Computed values

At the r2SCAN+rVV10 level, CaTeF6 in Fm-3m, no. 225 shows a density ρ of 2.91 g/cm3, an energy relative to competing phases of 135 meV/atom and a cohesive energy per atom of 4.15 eV atom⁻¹.
According to DFT-PBEsol, L12 ScPt3 has a density ρ of 16.96 g/cm3, an energy relative to competing phases of -137 meV/atom and an electronic DOS g(EF) of 0.73 per eV per atom.
According to r2SCAN+rVV10, NbNiSi in Pnma, no. 62 has a density ρ of 7.47 g/cm3, an energy relative to competing phases of -47 meV/atom, a cohesive energy per atom of 6.27 eV atom⁻¹ and an electronic DOS g(EF) of 0.60 per eV per atom.
According to r2SCAN+rVV10, CaIn2Bi in P4/mmm, no. 123 has a density ρ of 7.24 g/cm3, an energy relative to competing phases of 38 meV/atom, a cohesive energy per atom of 2.97 eV atom⁻¹ and an electronic DOS g(EF) of 0.38 per eV per atom.
According to DFT-r2SCAN, Cs4RhO5 in P21/m, no. 11 has a density ρ of 5.07 g/cm3 and a cohesive energy per atom of 3.43 eV atom⁻¹.
According to r2SCAN+rVV10, Y2MgTe4 in Imma, no. 74 has a density ρ of 5.30 g/cm3, an energy relative to competing phases of 46 meV/atom and a cohesive energy per atom of 4.37 eV atom⁻¹.
According to DFT-r2SCAN, L12 FeNi3 in Pm-3m, no. 221 has a density ρ of 8.89 g/cm3, an energy relative to competing phases of -29 meV/atom, a cohesive energy per atom of 4.77 eV atom⁻¹ and an electronic DOS g(EF) of 0.60 per eV per atom.
According to DFT-r2SCAN, NbS in Fm-3m, no. 225 (without spin polarization) has a density ρ of 6.47 g/cm3, a cohesive energy per atom of 5.30 eV atom⁻¹ and an electronic DOS g(EF) of 0.882 per eV per atom.
At the DFT-r2SCAN level, Mg2Ag5Ga3 in C2/c shows a density ρ of 7.52 g/cm3, an energy relative to competing phases of 32 meV/atom, a cohesive energy per atom of 2.70 eV atom⁻¹ and an electronic DOS g(EF) of 0.26 per eV per atom.
According to DFT-PBEsol, NbFeBe in Imma, no. 74 has a density ρ of 7.40 g/cm3, an energy relative to competing phases of 16 meV/atom and an electronic DOS g(EF) of 0.74 per eV per atom.
According to r2SCAN+rVV10, MgZrN2 in I41/amd, no. 141 has a density ρ of 5.24 g/cm3, an energy relative to competing phases of -113 meV/atom and a cohesive energy per atom of 6.02 eV atom⁻¹.
At the DFT-r2SCAN level, InGaN2 in I-42d shows a density ρ of 6.62 g/cm3, an energy relative to competing phases of 33 meV/atom and a cohesive energy per atom of 4.05 eV atom⁻¹.
According to DFT-r2SCAN, SmGeO in R-3m, no. 166 has a density ρ of 7.01 g/cm3 and an energy relative to competing phases of -49 meV/atom.
When Cu3Sn (Pmmn) is measured, the density is 8.9 g/cm³ (orthorhombic Cu3Ti type). According to BEEF-vdW, Cu3Sn in Pmmn, no. 59 has a density ρ of 8.55 g/cm3, an energy relative to competing phases of 11 meV/atom and an electronic DOS g(EF) of 0.28 per eV per atom.
According to r2SCAN+D4, HfMo7S16 in Cm, no. 8 has a density ρ of 5.12 g/cm3 and an energy relative to competing phases of 71 meV/atom.
According to DFT-r2SCAN, AgGe2SbTe4 in Pm, no. 6 has a density ρ of 6.48 g/cm3, an energy relative to competing phases of 42 meV/atom, a cohesive energy per atom of 2.84 eV atom⁻¹ and an electronic DOS g(EF) of 0.04 per eV per atom.